1T-ZrTe2
functional: isotropic Eliashberg theory in PBEsol
superconducting temperature by isotropic Eliashberg theory: 0.2 K

tin tungsten oxide (Sn5W8O22) (space group P63/m), temperature: 300, mass of: Sn, mass: 300.0
functional: Boltzmann equation in r2SCAN, with Sn's mass set to 300
share of the lattice thermal conductivity that is tunnelling between modes at 300 K by the Boltzmann equation in r2SCAN, with one element's mass changed: 11.40 %
share of the heat-carrying phonons' scattering that is by four-phonon collisions at 300 K by the Boltzmann equation in r2SCAN, with one element's mass changed: 12.4 %
free path beyond which half of the heat is carried at 300 K by the Boltzmann equation in r2SCAN, with one element's mass changed: 73.1 nm
lattice thermal conductivity along a at 300 K by the Boltzmann equation in r2SCAN, with one element's mass changed: 2.67 W/(m K)
lattice thermal conductivity along b at 300 K by the Boltzmann equation in r2SCAN, with one element's mass changed: 2.67 W/(m K)
lattice thermal conductivity along c at 300 K by the Boltzmann equation in r2SCAN, with one element's mass changed: 2.39 W/(m K)